Pmc2₁ MgZnO2 with an In-for-Mg substitution level of 3.12% (6.6×10²⁰ cm⁻³), ordered alloy, periodic array of neutral dopants, at the undoped r2SCAN lattice, site symmetry m by r2SCAN (remark: not checked against measurements) => mean nearest-neighbour distance of indium 2.075 Å, shortest bond length around In 2.066 Å, length of the longest bond between indium and its nearest neighbours 2.090 Å, distance of In from the ideal lattice position 0.02 Å, average nearest-neighbor distance of the replaced atom in the undoped crystal 1.964 Å